Simulation summary

Task: estimate the PET-OMat-S (machine-learned potential) result for Ca2ZnCu11Ge4 (I4/mmm).
Answer: polycrystalline shear modulus in the Voigt-Reuss-Hill approximation 36.46 GPa, VRH-averaged elastic modulus E 96.68 GPa, maximum zone-centre vibrational frequency of the computational cell 268.7 cm⁻¹, ΔH_mix relative to CaCu6Ge2 (P4/mmm) and CaZn6Ge2 (P4/mmm) -22.26 meV per atom and Poisson's ratio (Hill) 0.326

Q: What does PET-OMat-S (machine-learned potential) give for Sr2Pt2Al3GaSi2 (C2)?
A: The polycrystalline shear modulus in the Voigt-Reuss-Hill approximation is 42.93 GPa, the VRH-averaged elastic modulus E is 110.1 GPa, the maximum zone-centre vibrational frequency of the computational cell is 331.8 cm⁻¹, the ΔH_mix relative to SrPtAl2Si (I4mm) and SrPtGa2Si (I4mm) is 1.749 meV per atom, the Poisson's ratio (Hill) is 0.282 and the polycrystalline longitudinal elastic wave velocity vl is 4.693 km/s.

Task: estimate the PET-MAD-S 1.6 (machine-learned potential) result for IrRhSn (Pnma).
Answer: polycrystalline shear modulus in the Voigt-Reuss-Hill approximation 54.31 GPa, VRH-averaged elastic modulus E 148.8 GPa, maximum zone-centre vibrational frequency of the computational cell 218.5 cm⁻¹, ΔH_mix relative to Rh2Sn (Pnma) and Ir2Sn (Pnma) -3.647 meV per atom, Poisson's ratio (Hill) 0.370 and polycrystalline longitudinal elastic wave velocity vl 4.268 km/s

Task: estimate the PET-OMAD-S (machine-learned potential) result for CaMgAuIn (Cmc21).
Answer: polycrystalline shear modulus in the Voigt-Reuss-Hill approximation 25.18 GPa, VRH-averaged elastic modulus E 65.42 GPa, Poisson's ratio (Hill) 0.299, polycrystalline longitudinal elastic wave velocity vl 3.586 km/s, speed of sound (shear waves, polycrystal) 1.921 km/s and Debye temperature from elastic constants 225.0 K

Q: What does PET-MAD-S 1.6 (machine-learned potential) give for ordered Ta0.2Nb0.8 (I4/m)?
A: The polycrystalline shear modulus in the Voigt-Reuss-Hill approximation is 17.71 GPa, the VRH-averaged elastic modulus E is 50.44 GPa, the elastic stiffness coefficient c11 is 135.4 GPa, the elastic stiffness coefficient c12 is 100.8 GPa, the elastic stiffness coefficient c13 is 96.06 GPa and the elastic stiffness coefficient c33 is 140.9 GPa.

Q: What does PET-MAD-S 1.6 (machine-learned potential) give for Pb4SSeTe2 (C2/m)?
A: The polycrystalline shear modulus in the Voigt-Reuss-Hill approximation is 22.11 GPa, the VRH-averaged elastic modulus E is 56.95 GPa, the Poisson's ratio (Hill) is 0.288, the polycrystalline longitudinal elastic wave velocity vl is 3.072 km/s, the speed of sound (shear waves, polycrystal) is 1.677 km/s and the Debye temperature from elastic constants is 176.2 K.

Q: What does MACE-MPA-0 (machine-learned potential) give for Y3Au2Al7 (R-3m)?
A: The polycrystalline shear modulus in the Voigt-Reuss-Hill approximation is 46.21 GPa, the VRH-averaged elastic modulus E is 118.1 GPa, the elastic stiffness coefficient c11 is 144.8 GPa, the elastic stiffness coefficient c12 is 52.22 GPa, the elastic stiffness coefficient c13 is 60.66 GPa and the elastic stiffness coefficient c33 is 162.7 GPa.

Q: What does PET-OMat-S (machine-learned potential) give for PdNi7 (R-3m)?
A: The polycrystalline shear modulus in the Voigt-Reuss-Hill approximation is 85.77 GPa, the VRH-averaged elastic modulus E is 224.8 GPa, the elastic stiffness coefficient c11 is 333.3 GPa, the elastic stiffness coefficient c12 is 141.4 GPa, the elastic stiffness coefficient c13 is 118.5 GPa and the elastic stiffness coefficient c33 is 355.6 GPa.

Q: What does PET-OMat-S+D3(BJ) (machine-learned potential) give for FeCuO3 (R-3) (remark: not the ground state)?
A: The polycrystalline shear modulus in the Voigt-Reuss-Hill approximation is 76.87 GPa, the VRH-averaged elastic modulus E is 202.1 GPa, the elastic stiffness coefficient c11 is 291.4 GPa, the elastic stiffness coefficient c12 is 145.4 GPa, the elastic stiffness coefficient c13 is 127.9 GPa and the elastic stiffness coefficient c33 is 256.5 GPa.

Task: estimate the PET-OMAD-S (machine-learned potential) result for Y3PBi2 (P-3m1).
Answer: polycrystalline shear modulus in the Voigt-Reuss-Hill approximation 37.17 GPa, VRH-averaged elastic modulus E 94.23 GPa, elastic stiffness coefficient c11 112.7 GPa, elastic stiffness coefficient c12 34.16 GPa, elastic stiffness coefficient c13 53.69 GPa and elastic stiffness coefficient c33 99.80 GPa

Q: What does SevenNet-l3i5 (machine-learned potential) give for HgGa4Sb4Te (R3m)?
A: The polycrystalline shear modulus in the Voigt-Reuss-Hill approximation is 15.44 GPa, the VRH-averaged elastic modulus E is 38.61 GPa, the elastic stiffness coefficient c11 is 48.79 GPa, the elastic stiffness coefficient c12 is 15.46 GPa, the elastic stiffness coefficient c13 is 12.76 GPa and the elastic stiffness coefficient c33 is 52.44 GPa.

Q: What does PET-OMat-S (machine-learned potential) give for RuCoCu2 (P4/mmm)?
A: The polycrystalline shear modulus in the Voigt-Reuss-Hill approximation is 59.97 GPa, the VRH-averaged elastic modulus E is 162.1 GPa, the elastic stiffness coefficient c11 is 273.2 GPa, the elastic stiffness coefficient c12 is 161.6 GPa, the elastic stiffness coefficient c13 is 144.2 GPa and the elastic stiffness coefficient c33 is 214.9 GPa.

Q: What does PET-OMat-S (machine-learned potential) give for V4MoRh5 (P4/mmm)?
A: The polycrystalline shear modulus in the Voigt-Reuss-Hill approximation is 100.3 GPa, the VRH-averaged elastic modulus E is 261.3 GPa, the elastic stiffness coefficient c11 is 400.9 GPa, the elastic stiffness coefficient c12 is 88.87 GPa, the elastic stiffness coefficient c13 is 167.6 GPa and the elastic stiffness coefficient c33 is 336.1 GPa.

Q: What does SevenNet-l3i5 (machine-learned potential) give for Na4In4AsP3 (P1)?
A: The polycrystalline shear modulus in the Voigt-Reuss-Hill approximation is 11.60 GPa, the VRH-averaged elastic modulus E is 30.18 GPa, the maximum zone-centre vibrational frequency of the computational cell is 248.0 cm⁻¹, the ΔH_mix relative to NaInP (C2/m) and NaInAs (C2/m) is -2.061 meV per atom, the Poisson's ratio (Hill) is 0.301 and the polycrystalline longitudinal elastic wave velocity vl is 3.295 km/s.

Q: What does MACE-MPA-0+D3(BJ) (machine-learned potential) give for AgGaP2SeS5 (P1)?
A: The polycrystalline shear modulus in the Voigt-Reuss-Hill approximation is 17.44 GPa, the VRH-averaged elastic modulus E is 44.48 GPa, the maximum zone-centre vibrational frequency of the computational cell is 538.9 cm⁻¹, the ΔH_mix relative to AgGaP2S6 (C2) and AgGaP2Se6 (C2) is 5.124 meV per atom and the Poisson's ratio (Hill) is 0.276.

Q: What does PET-OMat-S+D3(BJ) (machine-learned potential) give for GaBP2 (P3m1)?
A: The polycrystalline shear modulus in the Voigt-Reuss-Hill approximation is 71.02 GPa, the VRH-averaged elastic modulus E is 175.4 GPa, the elastic stiffness coefficient c11 is 196.5 GPa, the elastic stiffness coefficient c12 is 51.52 GPa, the elastic stiffness coefficient c13 is 53.51 GPa and the elastic stiffness coefficient c33 is 301.2 GPa.